Computed values

Cs2ZrO3 (Cmcm), at 300 K / DFT (r2SCAN) / phonon frequency below which 50% of the heat is carried for a grain size of 100 nm: 221 1/cm / phonon frequency below which 90% of the heat is carried for a grain size of 100 nm: 448 1/cm
monoclinic ZnCu2SiTe2Se2 (C2, no. 5) / DFT (r2SCAN) / refractive index for light polarized along the c axis: 3.068 / n (E ∥ b): 3.088 / refractive index for light polarized at θ = 65° from z and φ = 0° from x: 3.215
monoclinic lanthanum yttrium scandium sulfide (La2YScS6) (P21/c, no. 14) / DFT (r2SCAN) / vibrational free energy F_vib at T = 50 K: 34 meV/atom / vibrational free energy F_vib at T = 100 K: 31 meV/atom / vibrational free energy F_vib at T = 200 K: 13 meV/atom / vibrational free energy F_vib at T = 298 K: -15 meV/atom / vibrational free energy F_vib at T = 600 K: -144 meV/atom / vibrational free energy F_vib at T = 1000 K: -374 meV/atom
monoclinic Gd3ONSe2 (C2/m, no. 12), evaluated at temperature T = 300 K / DFT (r2SCAN) / κL ∥ a (within one 100 nm grain): 2.2 W m⁻¹ K⁻¹ / phonon thermal conductivity in the b direction inside one 100 nm grain: 4.2 W m⁻¹ K⁻¹ / intragrain lattice thermal conductivity along c for a grain size of 100 nm: 1.8 W m⁻¹ K⁻¹
monoclinic cobalt niobium oxide (CoNbO4) (C2/m, no. 12), evaluated at temperature T = 600 K / r2SCAN+U / phonon frequency below which 50% of the heat is carried for a grain size of 100 nm: 119 1/cm / phonon frequency below which 90% of the heat is carried for a grain size of 100 nm: 347 1/cm
triclinic yttrium cobalt oxide (Y5Co2O12) (P1, no. 1) / r2SCAN+U / vibrational free energy F_vib at T = 50 K: 67 meV/atom / vibrational free energy F_vib at T = 100 K: 66 meV/atom / vibrational free energy F_vib at T = 200 K: 59 meV/atom / vibrational free energy F_vib at T = 298 K: 45 meV/atom / vibrational free energy F_vib at T = 600 K: -36 meV/atom / vibrational free energy F_vib at T = 1000 K: -197 meV/atom
orthorhombic barium strontium palladium oxide (BaSrPdO3) (Imm2, no. 44) / DFT (r2SCAN) / frequency of the highest polar LO mode: 645 1/cm
Ba2Sr2As2O (I4/mmm) / hybrid DFT (HSE06) / high-frequency dielectric constant: 6.91 / RI: 2.63 / birefringence Δn: 0.152 / below-gap reflectance: 0.201 / electronic contribution to the polarizability: 32.5 Å³ per formula unit
orthorhombic thallium copper zirconium sulfide (TlCuZrS3) (Cmcm, no. 63) / r2SCAN+SOC (remark: The undoped crystal's own electrons and holes change the coefficient by 10 μV/K or more up to 10¹⁹ per cm³ at 900 K, and the second set's often at heavier doping and lower temperature too. Those values hang on the gap, and on giving electrons and holes the same relaxation time. r2SCAN usually makes a gap too narrow. HSE06 gives these bands a gap of 1.54 eV) / σaa/τ at zero doping and T = 600 K: 0.0047 ×10¹⁸ per Ω m s / σaa/τ at zero doping and T = 900 K: 0.14 ×10¹⁸ per Ω m s / σb/τ (undoped, 600 K): 0.00011 ×10¹⁸ per Ω m s / σb/τ (undoped, 900 K): 0.0037 ×10¹⁸ per Ω m s / σc/τ (undoped, 600 K): 0.0011 ×10¹⁸ per Ω m s / σc/τ (undoped, 900 K): 0.031 ×10¹⁸ per Ω m s
delafossite AgLuO2, evaluated at temperature T = 300 K / DFT (r2SCAN) / κ_lat (a axis): 12 W m⁻¹ K⁻¹ / LTC along the b-axis: 12 W m⁻¹ K⁻¹ / κL,c: 13 W m⁻¹ K⁻¹
orthorhombic strontium aluminum germanide (Sr3Al2Ge2) (Immm, no. 71) / HSE06+SOC / undoped a-axis Seebeck coefficient at 300 K: -8 uV/K / undoped a-axis Seebeck coefficient at 600 K: -15 uV/K / undoped a-axis Seebeck coefficient at 900 K: -21 uV/K / b-axis Seebeck coefficient αb (undoped, T = 300 K): 7 uV/K / b-axis Seebeck coefficient αb (undoped, T = 600 K): 12 uV/K / b-axis Seebeck coefficient αb (undoped, T = 900 K): 14 uV/K
SrPdAs (P63/mmc) / DFT (r2SCAN) / dNN(Pd–As): 2.47 Å / dNN(Sr–Pd): 3.34 Å